Computed values

Crystal, Case, Method, Remark, Result
adsorbed [Ru(acac)(CO)₂] on the (101̄1) surface of ruthenium, acac: acetylacetonate, rev-vdW-DF2, this method missed its lab check, "formation energy relative to Ru(s), CH₄(g), H₂O(g) and H₂(g) 5.60 eV"
CH₃C(CH₂)CH₂ adsorbed on the Mo(321) surface, -, RPBE//rev-vdW-DF2, the same calculation in rev-vdW-DF2 missed its lab check, "formation energy (reference species: CH₄(g), H₂(g)) 2.81 eV"
O(ads) as an atomic adsorbate on Al-terminated Al₃Ti(110), -, RPBE//rev-vdW-DF2, the same calculation in rev-vdW-DF2 missed its lab check, "formation energy (reference species: H₂O(g), H₂(g)) -1.38 eV"
N_O defect in amorphous InGaZnO₄, "at an O site originally bonded to Ga at 1.85 Å, Ga at 1.86 Å, Zn at 2.11 Å, Fermi level at the conduction band minimum, against ½N2 and ½O2", HISS, "a learned potential made the glass; not checked against measurements, and a related check on crystals missed; one site in one model; includes a lasting rearrangement of the glass", E^f (q = +1) 5.71 eV
SiCH₃ adsorbed on Si-terminated TiSi₂(111) (Strukturbericht C54), -, r²SCAN+rVV10//rev-vdW-DF2, the same calculation in rev-vdW-DF2 missed its lab check, "formation energy (gas-phase references: CH₄, SiH₄, H₂) 0.12 eV"
F_O defect in a-In-Ga-O (In/Ga = 1/2), "at an O site originally bonded to Ga at 1.93 Å, Ga at 1.95 Å, Ga at 1.97 Å, In at 2.15 Å, Fermi level at the conduction band minimum, against ½F2 and ½O2", HSE06 (relaxed in HSE06), a learned potential made the glass; not checked against measurements; one site in one model; may include the glass's own relaxation, E^f (q = +1) -0.74 eV
"chlorine incorporated in place of oxygen in an amorphous oxide of In, Ga and Zn in the atomic ratio 1:2:1", "at an O site originally bonded to Ga at 1.95 Å, Ga at 1.98 Å, Zn at 2.03 Å, In at 2.16 Å, Fermi level at the conduction band minimum, against ½Cl2 and ½O2", DD-PBE0, a learned potential made the glass; not checked against measurements; one site in one model, E^f (q = +1) 2.04 eV; E^f (q = -1) 2.25 eV
F_O defect in a-Ga-Zn-O (Ga/Zn = 2/1), "at an O site originally bonded to Ga at 1.83 Å, Ga at 1.94 Å, Zn at 2.09 Å, Fermi level at the conduction band minimum, against ½F2 and ½O2", HSE06 (relaxed in HSE06), a learned potential made the glass; not checked against measurements; one site in one model, E^f (q = +1) -0.31 eV; E^f (q = -1) 0.68 eV